Calculated properties

formula, space group, case, theory, remark, result
"O vacancy with 2 H added, near the interface between amorphous SiO2 and the amorphous InGaZnO4 beneath it (model 2)", -, "depth in a-SiO2 = 1.8 Å, relative to interface 2", hybrid DFT (HSE06), one site in one model; the passivant doesn't stay bonded at the defect; its depth differs with its charge; not checked against measurements, passivation reaction energy (negative if exothermic) exchanging atoms with H2 molecules (Fermi level at mid-gap of amorphous InGaZnO4) -2.50 eV
Ta, Im-3m, off-center Cl on Ta's site, LAK + defect scattering theory, -, residual resistivity in the dilute limit 8.53 μΩ cm per at.%
amorphous 4:1:1 indium-gallium-zinc oxide, -, "O atom (bonded to 2 In and 1 Ga; to 3 In and 1 Ga without the defect; 3.87 Å from the defect) at interstitial H (charge -1; as a hydroxyl; nearest metals In at 2.4 Å, Zn at 2.6 Å, In at 2.8 Å, In at 2.8 Å and In at 3.1 Å)", DFT (r2SCAN), "not checked against measurements; a learned potential made the glass; metals trap two of the electrons, and in HSE06 such forms are almost never as stable as charge +1; includes a lasting rearrangement of the glass; without the cell's charged background, about 0.2 eV higher per unit of positive charge; with the core hole its sign may differ", initial-state O 1s binding-energy shift (relative to its element's mean in the defect-free film) -0.07 eV; initial-state O 1s binding-energy shift (relative to the same atom without the defect) -0.37 eV
Si3Ge (P-4m2) with Ga on 12.5% of the Ge sites (1.5×10²¹ cm⁻³), -, "ordered alloy, periodic array of neutral dopants, at the undoped r2SCAN lattice, no spin-orbit coupling", TASK on r2SCAN geometries, not checked against measurements, energy of the conduction valley at 0.33 of the way from Γ to Z relative to the band edge (undoped host) 0.254 eV; change on doping in the energy of the conduction valley at 0.33 of the way from Γ to Z relative to the band edge -0.028 eV
SiH3 adsorbed on the fluorinated m-HfO2(-111) surface with a surface F density of 18.3 nm⁻², -, "undissociated, 0.76 molecules/nm²", HSE06-D3//r2SCAN+rVV10, "not checked against measurements; the surface is metastable, as it has a lower form; a bond of the surface opens", adsorption energy (negative if bound) -1.07 eV
SiC* on Si-terminated t-MoSi2(112), -, -, optB88-vdW//rev-vdW-DF2, the same calculation in rev-vdW-DF2 missed its lab check; the surface itself rearranges, "formation energy (against CH4(g), SiH4(g) and H2(g)) 1.38 eV"
gas-phase dissociation InMe(OH)⁻ → In(OH)⁻ + CH3, -, -, ωB97M-V//ωB97X-D3(BJ), not checked against measurements, dissociation energy at 0 K 2.27 eV
dimerized Si(100) (2×1) with a single H chemisorbed on every dimer atom, -, "recoil ejection of H from the surface, PKA: outermost H with 1 H–Si bond to the surface, direction: outward normal, cell: 1.18 nm², temperature: 0 K", r2SCAN molecular dynamics, this method missed its lab check on differences between elements' cohesive energies, threshold recoil energy 3.62 eV; ratio of the threshold recoil energy to the frozen-atom removal energy 1.03
amorphous HfO2 between TiN(001) electrodes, -, O atom (bonded to 3 Hf at 1.95 to 2.19 Å; 2.3 Å from the defect's centre; 3.9 Å into the amorphous HfO2 from the electrode's outer plane) at interstitial O (1.7 Å into the amorphous HfO2 from the electrode's outer plane) in a stack, PBEsol ΔSCF on r2SCAN geometries, "atoms' shifts narrowly missed their lab check; one small model of the interface; the stack has a lower, rebuilt form; includes a wider rearrangement of the stack; atoms move off their sites", core-level O 1s binding-energy shift (relative to the same atom without the defect) -0.40 eV; initial-state part of the O 1s shift (relative to the same atom without the defect) -0.74 eV; final-state (screening) part of the O 1s shift (relative to the same atom without the defect) 0.34 eV
the reaction Mo(PhEt)2(g) → Mo(s) + 3/2 cyclo[C(CHCH2)CHCHCHCHCH](g) + 2 C2H4(g), -, PhEt: ethylbenzene, r2SCAN+rVV10//rev-vdW-DF2, "this method missed its lab check, putting depositions too far uphill", electronic reaction energy 1.94 eV; reaction free energy with each gas at 1 bar (200 °C) -0.44 eV; reaction free energy with each gas at 1 bar (300 °C) -0.91 eV; reaction free energy with each gas at 1 bar (400 °C) -1.36 eV
a-InGaZnO4 model prepared by cooling at 3 K/ps, -, "Ga atom (neighbours O at 1.82, 1.86 and 1.86 Å; nearest metal Zn at 2.96 Å; 2.03 Å from the defect) with the most spin in its sphere at an O vacancy holding one H (charge 0; as H on metal; the missing O was bonded to 1 In, 1 Ga and 1 Zn; nearest metals Ga at 2.0 Å, In at 2.0 Å, Zn at 2.1 Å, Zn at 2.8 Å and Ga at 3.0 Å)", DFT (r2SCAN), a learned potential made the glass; it may ionize in a larger cell; this form is never the stable one in HSE06, net s spin on the atom (in its PAW sphere) 0.084 electrons; net p spin on the atom (in its PAW sphere) 0.083 electrons; net d spin on the atom (in its PAW sphere) 0.006 electrons
gaseous Ta(NtBu)(NEt2)3, -, name: (tert-butylimido)tris(diethylamido)tantalum (TBTDET), ωB97X-D3(BJ), -, zero-point energy 14.877 eV
Br in place of one Pd atom in the top plane of the Pd(111) surface, -, Br relaxes off the site, rev-vdW-DF2, -, height of Br above the clean surface's top atoms 1.13 Å; displacement of Br from the lattice site 1.30 Å; distance from Br to the nearest Pd 2.50 Å; Bader charge of Br -0.22 e; largest displacement of a host atom 0.11 Å
C2H2* on Al-terminated Al3Ta(110), -, -, detailed balance with unit sticking on RPBE//rev-vdW-DF2, the same calculation in rev-vdW-DF2 missed its lab check on binding energies, log10 of the desorption rate constant in s⁻¹ (200 °C) 5.1; log10 of the desorption rate constant in s⁻¹ (300 °C) 7.2; log10 of the desorption rate constant in s⁻¹ (400 °C) 8.6
Zn(acac)2 on clean Cu(111), -, "undissociated, 0.67 molecules/nm²", r2SCAN+rVV10, -, shortest bond from adsorbate Zn to surface Cu 2.54 Å; shortest bond from adsorbate C to surface Cu 2.27 Å; largest change in Zn-O bond length on adsorption 0.169 Å; largest change in C-C bond length on adsorption 0.034 Å; largest change in C-O bond length on adsorption -0.017 Å
silicon-rich hydrogenated amorphous silicon nitride (SiN:H) with 13% H (modelled as Si52N56H16), -, "reaction Si-Si + HF → Si-F + H-Si of one molecule with one Si-Si bond, at one 2.34 Å bond picked as typical, with the attacked Si bonded to 3 N and 1 Si, and the leaving Si to 3 N and 1 Si at angles of 94°, 101° and 129° to the bond", r2SCAN+rVV10, the glass is a bond-switching model, zero-point correction to the energy of the molecule beside the bond before it reacts (relative to the free gas and the empty glass) 0.04 eV
"1T-ZrSe2 (monolayer, free-standing), defect: V_Se", -, -, hybrid DFT (HSE06), -, most stable charge with Fermi level in mid gap 2 e; highest stable charge 2 e; lowest stable charge 0.00 e
amorphous In-Zn mixed oxide with a molar In-to-Zn ratio of 5:1, -, "O atom (bonded to 3 In and 1 Zn at 1.99 to 2.28 Å), defect-free, melt-quenched sample 2", r2SCAN with semicore states, such values missed their lab check; a learned potential made the glass, quadrupole coupling C_Q of ¹⁷O -2.27 MHz
RuClBr⁺ formation from gas-phase RuCl2Br (e⁻ + RuCl2Br → RuClBr⁺ + Cl + 2e⁻), -, -, r2SCAN-D4//ωB97X-D3(BJ), not checked against measurements, thermochemical threshold energy at 0 K 12.09 eV
polar orthorhombic HfO2 with C substituting for 6.25% of the cations, -, "0 GPa, Hf30C2O64 quasirandom supercell, single configuration", r2SCAN+rVV10, -, mean Born effective charge of C 2.55 e; mean Born effective charge of Hf 5.16 e; mean Born effective charge of O -2.50 e
bixbyite In2O3, Ia-3, "interstitial F next to interstitial F, charge -1, spin 1/2, about C1 symmetry, nucleus: In with 6 O at 2.11 to 2.24 Å, 4.64 Å from the atom with the most spin", r2SCAN on HSE06 geometries, "the sign means little, as η is near 1", quadrupole coupling eQVzz/h of ¹¹⁵In -97.2 MHz
gas-phase reaction SnCl3(NiPr2) → SnCl3 + NiPr2, -, -, a collision-limit estimate on ωB97M(2)//PBE0-D3(BJ), not checked against measurements, log10 of an upper bound on the high-pressure rate constant in s⁻¹ (200 °C) -8.5; log10 of an upper bound on the high-pressure rate constant in s⁻¹ (300 °C) -3.5; log10 of an upper bound on the high-pressure rate constant in s⁻¹ (400 °C) 0.0
the reaction CH3CO* → CH3* + CO* on Ru(10-11), -, -, harmonic transition-state theory on r2SCAN+rVV10//rev-vdW-DF2, the same calculation in rev-vdW-DF2 missed its lab check on barriers, "log10 of the forward rate constant in s⁻¹ (200 °C) 3.1; log10 of the forward rate constant in s⁻¹ (300 °C) 4.9; log10 of the forward rate constant in s⁻¹ (400 °C) 6.2; log10 of the backward rate constant in s⁻¹ (300 °C, per site at unit coverages) -2.4"
loss of CO from GaCl3(CO) to give GaCl3 in the gas phase, -, -, PBE0-D3(BJ)//ωB97X-D3(BJ), not checked against measurements, bond dissociation energy at 0 K 0.34 eV
formation of [SbCl5]²⁻ from [SbCl4(H2O)]⁻ and Cl⁻ with loss of H2O in aqueous solution, -, -, LC-ωPBE-D3(BJ)/SMD//B3LYP-D4 with no outer waters, the same calculation in ωB97M-V/SMD missed its lab check; the method's mean absolute error on like measurements is 8.8 log units, log10 of the binding constant at 25 °C 2.8
F_O in the TaC(001)–m-HfO2(001)–TaC(001) capacitor stack, -, "2.1 Å from the outermost atomic plane of the electrode at interface 1, coordinated by 2 Hf and 1 Ta, 7.5×10¹³ cm⁻²", LAK, one site in one model; only metastable here, number of Bader electrons that the electrode gains from the defect 0.34; Bader charge of the F atom -0.83 e
gas-phase protolysis Ru(EtCp)2 + CH3OH → Ru(CH3O)(EtCp) + EtCpH, -, EtCpH: 1-ethylcyclopentadiene, ωB97X-D3(BJ), -, Ru-C distance (reacting bond in the first reactant) 2.16 Å; Ru-C Mayer bond order (reacting bond in the first reactant) 2.42; Hirshfeld charge on the Ru in the first reactant 0.30 e; H-O distance (reacting bond in the second reactant) 0.96 Å; H-O Mayer bond order (reacting bond in the second reactant) 0.98
oxygen vacancy after N addition in the near-interface region of Al2O3 (amorphous) on In2O3(001) (bixbyite), -, "7.3 Å away from interface 1, within the bixbyite In2O3", hybrid DFT (HSE06), one site in one model; this method missed its lab check, isotropic N-14 hyperfine coupling of the atom with the most spin (charge state 0) 23.8 MHz
amorphous 3:2:1 indium-gallium-zinc oxide, -, "O atom (neighbours Ga at 1.84 Å (which has 3 O), Ga at 1.92 Å (4 O), In at 2.12 Å (6 O); 2.73 Å from the defect) at an O vacancy (charge +1; the missing O was bonded to 3 In and 1 Ga; nearest metals Ga at 1.8 Å, In at 2.3 Å, In at 2.6 Å, In at 2.7 Å and In at 3.7 Å)", HSE06 on r2SCAN geometries, not checked against measurements; a learned potential made the glass; this form is never the stable one in HSE06, isotropic ¹⁷O hyperfine coupling -71.3 MHz; principal ¹⁷O hyperfine value (smallest in size) -61.9 MHz; principal ¹⁷O hyperfine value (middle in size) -62.5 MHz; principal ¹⁷O hyperfine value (largest in size) -89.5 MHz
bare W(110), -, "reaction [I]* + Hf(NMe2)4 → NMe2* + [I]Hf(NMe2)3 (Hf(NMe2)4 = tetrakis(dimethylamido)hafnium) at a full inhibitor layer of iodoethane (bound by EtI → C2H4* + I* + ½ H2; 2.7 per nm²), 1.48 nm² cell", r2SCAN+rVV10, not checked against measurements, reaction energy (from the separated reactants to the adsorbed products) -0.24 eV
amorphous SiO2 surface with an OH density of 4.1 nm⁻², -, "reaction [C2H3O2]* + Hf(OtBu)4 → OtBu* + [C2H3O2]Hf(OtBu)3 (Hf(OtBu)4 = tetrakis(tert-butoxo)hafnium) at a full inhibitor layer of acetic acid (bound by AcOH + OH* → C2H3O2* + H2O; 3.4 per nm²), less one molecule per cell,, cell footprint 1.45 nm²", rev-vdW-DF2//r2SCAN+rVV10, not checked against measurements; one patch of a glass that a learned potential made; the slab has a lower form, transition-state energy (relative to the separated reactants) 0.10 eV; activation barrier (from the adsorbed state) 1.02 eV; reaction energy (from the separated reactants to the adsorbed products) -0.17 eV; reaction energy (from the separated reactants to the separated products) -0.51 eV
AlH2(N(CH3)3)(ads) → AlH(N(CH3)3)(ads) + H(ads) on Co(0001), -, -, rev-vdW-DF2, this method missed its lab check, activation barrier from the adsorbed reactant 0.05 eV